Computed values

Cs₂NaCrF₆(110) surface [No. 225], 6.1 Å film / DFT (PBEsol) / E_surf: 0.37 J/m2
Hf₆NiSe₂(101̄0) surface [No. 189], 19.0 Å film / PET-OMat-S (machine-learned potential) / E_surf: 1.00 J/m2
ThCr2Si2-type BaRu₂As₂(101) surface [No. 139], 7.8 Å film / PET-OMat-S (machine-learned potential) / E_surf: 1.11 J/m2
Cs₂AsF₅(100) surface [No. 107], 6.6 Å film / DFT (PBEsol) / E_surf: 0.15 J/m2
TiSi2-type TiGe₂(110) surface, 4.3 Å film / HSE12 (remark: doubtful: it includes the strain energy of another functional's geometry) / E_surf: 1.51 J/m2
Mn₅Ir(101̄0) surface [No. 189], 7.6 Å film / r2SCAN meta-GGA (remark: doubtful: it includes the strain energy of another functional's geometry) / E_surf: 3.35 J/m2
Hf2O [Pnnm], (010) surface, 8.5 Å film / SevenNet-l3i5 (machine-learned potential) / E_surf: 1.21 J/m2
Rb₄IrO₄(100) surface [No. 87], 8.2 Å film / DFT (PBEsol) (remark: not the ground state) / E_surf: 0.44 J/m2
BaCuAs(100) surface [No. 109], 11.0 Å film / r2SCAN meta-GGA / E_surf: 0.91 J/m2
VSnO₄(110) surface [No. 109], 9.2 Å film / MACE-MPA-0 (machine-learned potential) / E_surf: 0.87 J/m2
VAu₃(0001) surface [No. 194], 6.9 Å film / DFT (PBEsol) (remark: not the ground state) / E_surf: 1.28 J/m2
SrCa₂Te₃(112̄0) surface [No. 164], 13.6 Å film / r2SCAN meta-GGA / E_surf: 0.66 J/m2
Ag2V3S6Te [P-62m], (10-10) surface, 9.4 Å film / DFT-LDA (remark: doubtful: it includes the strain energy of another functional's geometry) / E_surf: 1.27 J/m2
KHS(100) surface [No. 63], 7.0 Å film / SevenNet-l3i5 (machine-learned potential) / E_surf: 0.16 J/m2
beta-RbSiH₃(100) surface, 13.8 Å film / r2SCAN+D3(BJ) / E_surf: 0.25 J/m2
Zr₂CoNiSb₂(110) surface [No. 122], 4.3 Å film / DFT (PBEsol) / E_surf: 1.63 J/m2